The (Fᵢ + As_Si) complex in diamond cubic Si (charge +1, spin 1/2, about Cs symmetry, nucleus: Si with 4 Si at 2.32 to 2.35 Å, 2.32 Å from the atom with the most spin, mean of 2 alike) was studied in DD-PBE0 on HSE06 geometries (remark: this charge is never the stable one; probably depends on the cell's size), where its integrated spin magnetization in the atom's Voronoi volume equals 0.037 electrons.